Simulation summary

crystal, symmetry, functional, result
MgHfNi4, F-43m, DFT (r2SCAN), first-neighbor distance r(Ni–Ni) 2.38 Å; distance between the nearest hafnium and nickel atoms 2.81 Å; distance between the nearest magnesium and nickel atoms 2.81 Å
CsEr2Cu3Se5, Cmcm, DFT (r2SCAN), distance between the nearest copper and selenium atoms 2.36 Å; distance between the nearest erbium and selenium atoms 2.80 Å; distance between the nearest cesium and selenium atoms 3.49 Å
Hf2Fe2Ir2GaAl, "P-4m2, No. 115", DFT (r2SCAN), distance between the nearest hafnium and iridium atoms 2.65 Å; distance between the nearest iridium and aluminum atoms 2.65 Å; distance between the nearest hafnium and iron atoms 2.66 Å; distance between the nearest iron and gallium atoms 2.67 Å
Mg2ZrPd3, "P4/mmm, No. 123", DFT (r2SCAN), distance between the nearest magnesium and palladium atoms 2.73 Å; distance between the nearest zirconium and palladium atoms 2.90 Å
Rh3Bi2S2, R-3m, DFT (r2SCAN), distance between the nearest rhodium and sulfur atoms 2.32 Å; distance between the nearest rhodium and bismuth atoms 2.81 Å; distance between the nearest bismuth and sulfur atoms 2.91 Å
C13H10Ag3As2NO5, P-1, r2SCAN+rVV10, distance between the nearest carbon and hydrogen atoms 1.08 Å; distance between the nearest carbon and nitrogen atoms 1.16 Å; first-neighbor distance r(C–C) 1.39 Å; distance between the nearest arsenic and oxygen atoms 1.66 Å; distance between the nearest silver and carbon atoms 2.01 Å; distance between the nearest silver and nitrogen atoms 2.09 Å
SrZnFe(PO4)2, P-1, r2SCAN+U, distance between the nearest phosphorus and oxygen atoms 1.51 Å; distance between the nearest zinc and oxygen atoms 1.93 Å; distance between the nearest iron and oxygen atoms 2.02 Å; distance between the nearest strontium and oxygen atoms 2.53 Å
Y3Pt4, R-3, DFT (r2SCAN), distance between the nearest yttrium and platinum atoms 2.84 Å; first-neighbor distance r(Pt–Pt) 2.85 Å
Mg8Ag2In, C2/m, DFT (r2SCAN), distance between the nearest magnesium and silver atoms 2.70 Å; distance between the nearest magnesium and indium atoms 2.96 Å
CsBi5S8, "C2/m, No. 12", r2SCAN+rVV10, distance between the nearest bismuth and sulfur atoms 2.74 Å; distance between the nearest cesium and sulfur atoms 3.72 Å
PdPtSi2, "P2_1/m, No. 11", DFT (r2SCAN), distance between the nearest palladium and silicon atoms 2.42 Å; distance between the nearest platinum and silicon atoms 2.43 Å
TlTc(SO4)2, "R-3, No. 148", DFT (r2SCAN), distance between the nearest sulfur and oxygen atoms 1.45 Å; distance between the nearest technetium and oxygen atoms 2.07 Å; distance between the nearest thallium and oxygen atoms 2.96 Å